ordered K2.5Li0.5Sb (space group R-3m) / SevenNet-0 (machine-learned potential) / formation energy: -0.41 eV per atom
CaLa2RhS4O2 (space group P-1) / DFT (PBEsol) / formation energy: -1.96 eV per atom
rhombohedral YOCl, F-on-O substitution, on 1 of 8 sublattice sites / rVV10 / theoretical widest gap near the Fermi level: 3.493 eV / theoretical gap between filled and empty levels: 0.604 eV
GaSn2Sb (space group I-42d) / MACE-MPA-0 (machine-learned potential) / formation energy: 0.00 eV per atom